- BaMgTe2O7 (#40), +3% [100] uniaxial strain: DFT (PBEsol) (remark: doubtful) hole mass (harmonic mean over directions) 2.039 m_e
- GeSi2O6 (C2), -1.6% biaxial strain in the (001) plane: rigid-ion Morse (force field) volume 13.3 Å³/atom